{"formula": "monoclinic HfPt2S10Ta2", "sg": "C2/m", "xc": "r2SCAN+D3(BJ)", "a [angstrom]": 13.05, "lattice parameter b [angstrom]": 3.479, "lattice parameter c [angstrom]": 13.26, "density [g/cc]": 6.913, "mean nearest-neighbour (NN) spacing [angstrom]": 2.411, "∠(a, c) of the conventional cell [deg]": 93.18}